Computed values

A Sb substitutional on Ga in beta-Ga₂O₃ in C2/m, No. 12 (on Ga bonded to 6 O at 2.00 Å on average, magnetization 0 μB per cell at charge +2 and 1 μB per cell at charge +1) was studied in r2SCAN meta-GGA (remark: one charge is never the lowest (negative U); such values missed their lab check), where its relaxation energy (charge +2, from the geometry of charge +1) equals 1.15 eV, its Huang Rhys factor (charge +2, from the geometry of charge +1) equals 20, its effective phonon energy (charge +2, along the +2/+1 configuration coordinate) equals 53 meV and its effective phonon energy (charge +1, along the +2/+1 configuration coordinate) equals 36 meV.
A Mn substitutional on As in alpha-As₂Te₃ in C2/m, No. 12 (4i Wyckoff site, 6 Te neighbours, mean distance 2.88 Å) was studied in r²SCAN+rVV10 with HSE06 band edges (remark: a charge may not be stable; unreliable, as a larger cell changes the relaxation energy greatly; this method missed its lab check on levels), where its relaxation energy (hole capture at charge -1) equals 0.22 eV and its mean phonon energy (hole capture at charge -1) equals 10 meV.
Zn at a substitutional site paired with a Cr interstitial defect in diamond cubic Si (μ_tot(q = +1) = 3 μB, μ_tot(q = 0) = 4 μB) was studied in HISS (remark: such values missed their lab check), where its relaxation energy (charge +1, from the geometry of charge 0) equals 0.12 eV, its Huang Rhys factor (charge +1, from the geometry of charge 0) equals 5.4, its effective phonon energy (charge +1, along the +1/0 configuration coordinate) equals 22 meV, its relaxation energy (charge 0, from the geometry of charge +1) equals 0.12 eV, its Huang Rhys factor (charge 0, from the geometry of charge +1) equals 5.2 and its effective phonon energy (charge 0, along the +1/0 configuration coordinate) equals 23 meV.
A Ba substitutional on Hf paired with a Ta substitutional on Hf in monoclinic HfO₂ in P2₁/c, No. 14 (μ_tot(q = -2) = 1 μB, μ_tot(q = -3) = 2 μB) was studied in r2SCAN meta-GGA (remark: the spin is unsure; the pair isn't bound at some charges; one charge would lose its carrier to a band; from an extrapolated curve; such values missed their lab check), where its relaxation energy (charge -3, from the geometry of charge -2) equals 0.62 eV and its Huang Rhys factor (charge -3, from the geometry of charge -2) equals 14.
An Ir substitutional on Zr in baddeleyite (ZrO₂) (μ_tot(q = +1) = 2 μB, μ_tot(q = 0) = 1 μB) was studied in r2SCAN meta-GGA (remark: the spin is unsure; such values missed their lab check), where its relaxation energy (charge +1, from the geometry of charge 0) equals 0.72 eV, its Huang Rhys factor (charge +1, from the geometry of charge 0) equals 15, its effective phonon energy (charge +1, along the +1/0 configuration coordinate) equals 39 meV, its relaxation energy (charge 0, from the geometry of charge +1) equals 0.76 eV, its Huang Rhys factor (charge 0, from the geometry of charge +1) equals 16 and its effective phonon energy (charge 0, along the +1/0 configuration coordinate) equals 38 meV.
Sn at a substitutional site paired with a single vacancy in cubic C in Fd3̄m, No. 227 (μ_tot(q = +1) = 1 μB, μ_tot(q = 0) = 2 μB) was studied in HSE06 hybrid DFT (remark: such values missed their lab check), where its relaxation energy (charge +1, from the geometry of charge 0) equals 0.05 eV, its Huang Rhys factor (charge +1, from the geometry of charge 0) equals 0.41, its effective phonon energy (charge +1, along the +1/0 configuration coordinate) equals 115 meV, its relaxation energy (charge 0, from the geometry of charge +1) equals 0.05 eV, its Huang Rhys factor (charge 0, from the geometry of charge +1) equals 0.41 and its effective phonon energy (charge 0, along the +1/0 configuration coordinate) equals 117 meV.
A Ni interstitial defect in alpha-Al₂O₃ (μ_tot(q = -1) = 1 μB, μ_tot(q = -2) = 0 μB) was studied in DD-r²SCAN (remark: one charge is never the lowest (negative U); such values missed their lab check), where its relaxation energy (charge -1, from the geometry of charge -2) equals 1.79 eV and its relaxation energy (charge -2, from the geometry of charge -1) equals 2.41 eV.
Within r2SCAN meta-GGA, S on N's site next to interstitial H in wurtzite GaN in P63mc (net spin 0 μB at charge +2 and 1 μB at charge +1) (remark: one charge is never the lowest (negative U); the pair isn't bound at some charges; from an extrapolated curve; such values missed their lab check) is found to have a relaxation energy (charge +1, from the geometry of charge +2) of 0.79 eV and a Huang Rhys factor (charge +1, from the geometry of charge +2) of 23.
A Bi substitutional on Al in rhombohedral AlLaO₃ in R3̄c, No. 167 (μ_tot(q = +1) = 1 μB, μ_tot(q = 0) = 0 μB) was studied in HSE06 hybrid DFT (remark: one charge is never the lowest (negative U); such values missed their lab check), where its relaxation energy (charge +1, from the geometry of charge 0) equals 1.22 eV, its Huang Rhys factor (charge +1, from the geometry of charge 0) equals 48, its effective phonon energy (charge +1, along the +1/0 configuration coordinate) equals 20 meV, its relaxation energy (charge 0, from the geometry of charge +1) equals 1.20 eV, its Huang Rhys factor (charge 0, from the geometry of charge +1) equals 38 and its effective phonon energy (charge 0, along the +1/0 configuration coordinate) equals 25 meV.
A Ta substitutional on Hf paired with a H interstitial defect in ZrHfO₄ in Pc, No. 7 (total magnetic moment 1 μB for q = +1 and 0 μB for q = 0, metastable configuration at q = +1) was studied in HSE06 hybrid DFT (remark: one charge is never the lowest (negative U); a lower electronic state was found; such values missed their lab check), where its relaxation energy (charge +1, from the geometry of charge 0) equals 2.42 eV and its relaxation energy (charge 0, from the geometry of charge +1) equals 2.99 eV.
A Sn substitutional on Ga paired with an As vacancy in ZB GaAs (total magnetic moment 1 μB for q = +1 and 0 μB for q = 0, metastable configuration at q = +1) was studied in DD-r²SCAN (remark: one charge is never the lowest (negative U); such values missed their lab check), where its relaxation energy (charge +1, from the geometry of charge 0) equals 0.44 eV and its relaxation energy (charge 0, from the geometry of charge +1) equals 0.62 eV.
Within r2SCAN meta-GGA, a Ti substitutional on Si paired with a H interstitial defect in β-Si₃N₄ (total magnetic moment 1 μB for q = -2 and 0 μB for q = -3, metastable configuration at q = -2) (remark: the pair isn't bound at some charges; such values missed their lab check) is found to have a relaxation energy (charge -2, from the geometry of charge -3) of 1.33 eV, a Huang Rhys factor (charge -2, from the geometry of charge -3) of 26, an effective phonon energy (charge -2, along the -2/-3 configuration coordinate) of 45 meV, a relaxation energy (charge -3, from the geometry of charge -2) of 1.09 eV, a Huang Rhys factor (charge -3, from the geometry of charge -2) of 21 and an effective phonon energy (charge -3, along the -2/-3 configuration coordinate) of 46 meV.
A vacancy of O in wurtzite BeO in P63mc (net spin 0 μB at charge +2 and 1 μB at charge +1) was studied in r2SCAN meta-GGA (remark: such values missed their lab check), where its relaxation energy (charge +2, from the geometry of charge +1) equals 1.99 eV, its Huang Rhys factor (charge +2, from the geometry of charge +1) equals 29, its effective phonon energy (charge +2, along the +2/+1 configuration coordinate) equals 61 meV, its relaxation energy (charge +1, from the geometry of charge +2) equals 2.01 eV, its Huang Rhys factor (charge +1, from the geometry of charge +2) equals 26 and its effective phonon energy (charge +1, along the +2/+1 configuration coordinate) equals 72 meV.
A P substitutional on Al in wurtzite AlN (total magnetic moment 1 μB for q = +1 and 0 μB for q = 0, metastable configuration at q = +1) was studied in HSE06 hybrid DFT (remark: one charge is never the lowest (negative U); such values missed their lab check), where its relaxation energy (charge +1, from the geometry of charge 0) equals 1.43 eV, its Huang Rhys factor (charge +1, from the geometry of charge 0) equals 32, its effective phonon energy (charge +1, along the +1/0 configuration coordinate) equals 41 meV, its relaxation energy (charge 0, from the geometry of charge +1) equals 1.75 eV, its Huang Rhys factor (charge 0, from the geometry of charge +1) equals 28 and its effective phonon energy (charge 0, along the +1/0 configuration coordinate) equals 58 meV.
Within r2SCAN meta-GGA, an Au substitutional on Ti in rutile (TiO₂) (μ_tot(q = -1) = 0 μB, μ_tot(q = -2) = 1 μB) (remark: depends on the cell's size; a lower state was found; such values missed their lab check) is found to have a relaxation energy (charge -1, from the geometry of charge -2) of 0.87 eV, a Huang Rhys factor (charge -1, from the geometry of charge -2) of 14, an effective phonon energy (charge -1, along the -1/-2 configuration coordinate) of 52 meV, a relaxation energy (charge -2, from the geometry of charge -1) of 0.73 eV, a Huang Rhys factor (charge -2, from the geometry of charge -1) of 13 and an effective phonon energy (charge -2, along the -1/-2 configuration coordinate) of 45 meV.
Within HSE06 hybrid DFT, a Zn substitutional on Si in 4H-SiC in P6₃mc, No. 186 (hexagonal (h) Si lattice site, total magnetic moment 2 μB in charge state 0 and 1 μB in charge state -1, metastable form for charges 0 and -1) (remark: the spin is unsure; such values missed their lab check) is found to have a relaxation energy (charge 0, from the geometry of charge -1) of 0.30 eV, a Huang Rhys factor (charge 0, from the geometry of charge -1) of 5.4, an effective phonon energy (charge 0, along the 0/-1 configuration coordinate) of 45 meV, a relaxation energy (charge -1, from the geometry of charge 0) of 0.29 eV, a Huang Rhys factor (charge -1, from the geometry of charge 0) of 4.7 and an effective phonon energy (charge -1, along the 0/-1 configuration coordinate) of 51 meV.